Simulation summary

- FeTa2O6 [P-1]: r2SCAN+U+rVV10 (remark: the magnetic order is undecided) net magnetization 0.44 μ_B/atom
- V7O12 [R3c]: r2SCAN+U net magnetization 0.58 μ_B/atom
- SrCa4Si2 [I-4m2]: DFT (r2SCAN) (remark: the magnetic order is undecided) net magnetization 0.04 μ_B/atom
- LaGaO2 [C2/m]: DFT (r2SCAN) net magnetization 0.00 μ_B/atom
- Cr2SnTe5 [P3]: r2SCAN+rVV10 (remark: the magnetic order is undecided) net magnetization 0.69 μ_B/atom
- YbHgO2 [P2/c]: HSEsol (remark: the magnetic order is undecided) net magnetization 0.00 μ_B/atom
- TlGaO3 [P63/mmc]: DFT (r2SCAN) net magnetization 0.00 μ_B/atom
- Zn2GaO3(NO3) [Ima2]: r2SCAN+rVV10 net magnetization 0.00 μ_B/atom
- PtV2Te3 [P3m1]: r2SCAN+rVV10 net magnetization 0.01 μ_B/atom
- Ta4Fe4Ru4Al3Sn [P-43m]: DFT (r2SCAN) (remark: the magnetic order is undecided) net magnetization 0.03 μ_B/atom
- K3CuSb2 [P21]: DFT (r2SCAN) net magnetization 0.00 μ_B/atom
- Mo3GaC2 [P63/mmc]: DFT (r2SCAN) net magnetization 0.00 μ_B/atom
- KSrV2O5F [P4/mmm]: DFT (r2SCAN) net magnetization 0.00 μ_B/atom
- NiSi2N3 [Cmc21]: DFT (r2SCAN) net magnetization 0.17 μ_B/atom
- BiNiO2F [Cm]: r2SCAN+rVV10 net magnetization 0.00 μ_B/atom
- YNbO3 [P-1]: DFT (r2SCAN) net magnetization 0.00 μ_B/atom
- Tl2ScTiTe4 [P2/m]: DFT (r2SCAN) (remark: the magnetic order is undecided) net magnetization 0.13 μ_B/atom
- MgB2O4 [I422]: DFT (r2SCAN) net magnetization 0.00 μ_B/atom
- Fe2SBr2 [Cmc21]: r2SCAN+rVV10 net magnetization 0.00 μ_B/atom
- Li2FeF4 [I41/amd]: r2SCAN+U net magnetization 0.00 μ_B/atom
- CaLa2As2Te [P3m1]: r2SCAN+rVV10 net magnetization 0.00 μ_B/atom
- Al2WN4 [Fd-3m]: DFT (r2SCAN) net magnetization 0.00 μ_B/atom
- Cd5InSb2As3 [Cc]: HSE06+D3 net magnetization 0.00 μ_B/atom
- NbN2 [P-3m1]: DFT (r2SCAN) net magnetization 0.00 μ_B/atom
- perovskite-type HoRh3B: DFT (r2SCAN) (remark: 4f moments left out; the magnetic order is undecided) net magnetization 0.10 μ_B/atom
- TaNb2O8 [P-1]: DFT (r2SCAN) net magnetization 0.00 μ_B/atom
- Cu4Bi2O [P21/m]: r2SCAN+rVV10 net magnetization 0.00 μ_B/atom
- PdOsS3 [Pna21]: r2SCAN+rVV10 net magnetization 0.00 μ_B/atom
- CeOs2 [P63/mmc]: DFT (r2SCAN) net magnetization 0.00 μ_B/atom
- Ag3VO4 [P21/c]: HSEsol net magnetization 0.00 μ_B/atom
- Fe6SnSb [P-6m2]: DFT (r2SCAN) net magnetization 2.00 μ_B/atom
- MgNiAl5 [P2/m]: DFT (r2SCAN) net magnetization 0.00 μ_B/atom